Simulation summary

compound, space group, case, theory, result
Sm2MgPdO6, P21/c, Ag on Mg's site, "the study of a defect (r2SCAN, against HSE06's band edges)", "defect formation energy E_f (EF at midgap, most favorable chemical potentials) 1.92 eV"
Bi2Mo3O12, P21/c, As on Mo's site, "the study of a defect (r2SCAN, against HSE06's band edges, with one trapped carrier's self-interaction removed)", "defect formation energy E_f (EF at midgap, most favorable chemical potentials) 0.88 eV"
Cu2Ga2Te3S, C2, Cr_Cu, "the study of a defect (r2SCAN+rVV10, against HSE06's band edges)", "defect formation energy E_f (EF at midgap, most favorable chemical potentials) 1.44 eV"
zincblende magnesium selenide, -, V_Mg, "the study of a defect (r2SCAN+rVV10, against HSE06's band edges, with one trapped carrier's self-interaction removed)", "defect formation energy E_f (EF at midgap, most favorable chemical potentials) 1.91 eV"
MgZnSn2As4, I-4, Cr_Sn, "the study of a defect (r2SCAN+rVV10, against HSE06's band edges)", "defect formation energy E_f (EF at midgap, most favorable chemical potentials) 1.61 eV; defect formation energy at mid-gap on the lowest-energy site under the most favorable growth conditions 1.61 eV"
InAl3N4, Cm, Ag_In, "the study of a defect (r2SCAN, against HSE06's band edges, with one trapped carrier's self-interaction removed)", "defect formation energy E_f (EF at midgap, most favorable chemical potentials) 4.32 eV"
Cu2HgSnSe3S, Cm, interstitial Mg, "the study of a defect (r2SCAN, against HSE06's band edges)", "defect formation energy E_f (EF at midgap, most favorable chemical potentials) 1.52 eV; formation energy of the interstitial with the Fermi level at midgap, referenced to the pure element -1.13 eV"
La3BiO7, Cmcm, V_O, "the study of a defect (r2SCAN, against HSE06's band edges)", "defect formation energy E_f (EF at midgap, most favorable chemical potentials) 0.53 eV"
Mg3HgS4, P-43m, Ni_i, "the study of a defect (r2SCAN, against HSE06's band edges)", "defect formation energy E_f (EF at midgap, most favorable chemical potentials) 1.28 eV; formation energy of the interstitial with the Fermi level at midgap, referenced to the pure element 0.78 eV"
MgHg2S3, Imm2, interstitial C, "the study of a defect (r2SCAN+rVV10, against HSE06's band edges, with one trapped carrier's self-interaction removed)", "defect formation energy E_f (EF at midgap, most favorable chemical potentials) 3.32 eV; formation energy of the interstitial with the Fermi level at midgap, referenced to the pure element 3.32 eV"
vysotskite (PdS), P42/m, Al on Pd's site, "the study of a defect (r2SCAN, against HSE06's band edges)", "defect formation energy E_f (EF at midgap, most favorable chemical potentials) 0.10 eV"
BeSnAsP, Cc, Cd_Sn, "the study of a defect (r2SCAN, against HSE06's band edges)", "defect formation energy E_f (EF at midgap, most favorable chemical potentials) 0.92 eV"
Ag2ZnIn2S5, Cm, Ni_i, "the study of a defect (r2SCAN, against HSE06's band edges)", "defect formation energy E_f (EF at midgap, most favorable chemical potentials) 1.32 eV; formation energy of the interstitial with the Fermi level at midgap, referenced to the pure element 1.03 eV"
alpha-PbO2-type SnO2, Pbcn, Pd on Sn's site, "the study of a defect (r2SCAN, against HSE06's band edges)", "defect formation energy E_f (EF at midgap, most favorable chemical potentials) 1.30 eV"
GeI2, R-3m, interstitial H, "the study of a defect (r2SCAN+rVV10, against HSE06's band edges)", "defect formation energy E_f (EF at midgap, most favorable chemical potentials) 1.74 eV"
Mg3BN3 (magnesium boron nitride), P4/mmm, P_N, "the study of a defect (r2SCAN, against HSE06's band edges)", "defect formation energy E_f (EF at midgap, most favorable chemical potentials) 2.63 eV; defect formation energy at mid-gap on the lowest-energy site under the most favorable growth conditions 2.63 eV"